First-principles data

[DD-PBE0 on HSE06 geometries] β-Si3N4, substitutional manganese impurity at the silicon site (MnSi), charge -1, spin 2, about Cs symmetry, nucleus: N with 2 Si at 1.69 to 1.70 Å and 1 Mn at 1.85 Å, 1.85 Å from the atom with the most spin: isotropic hyperfine parameter A_iso of ¹⁴N = -4.50 MHz, axial part b of the ¹⁴N hyperfine interaction (A∥ = a_iso + 2b) = -1.06 MHz, CQ(¹⁴N) = -2.34 MHz, spin-up minus spin-down electron count in the atom's Voronoi cell = -0.015 electrons